Simulation summary

Task: estimate the r2SCAN meta-GGA result for dissolved Na in RuTi (Pm-3m) (rich limits set by the pure elements or spontaneous vacancies, ignoring other compounds) (remark: this method missed its lab check; may not be converged with the cell's size; this route is in doubt).
Answer: equilibrium activation energy of diffusion by Ti vacancies, from its most stable site (Ru-rich) 5.01 eV and equilibrium activation energy of diffusion by Ti vacancies, from its most stable site (Ti-rich) 7.69 eV

Q: What does optB86b-vdW on r²SCAN geometries give for platinum impurity atoms dissolved in orthorhombic TiSi (Pnma) (chemical potentials bounded by the elemental phases or spontaneous vacancy formation, competing compounds not considered) (remark: the same calculation in r2SCAN missed its lab check)?
A: The equilibrium activation energy of diffusion by Ti vacancies, from its most stable site (Ti-rich) is 8.91 eV and the equilibrium activation energy of diffusion by Ti vacancies, from its most stable site (Si-rich) is 4.40 eV.